First-principles data

compound	space group	system	theory	remark	CBM effective mass [m_e]
brannerite-type ZnV2O6	C2/m	-2% uniaxial strain along [001]	DFT (r2SCAN)	doubtful	1.62
C5H7I2N5	Pnma	-	TASK	-	3.86
SnZrTe$_{4}$	Cmc2$_{1}$	-	r²SCAN+D3(BJ)	-	0.37
C10H5Cl2NO2	P-1	at 1 GPa	r²SCAN-L	doubtful	6.23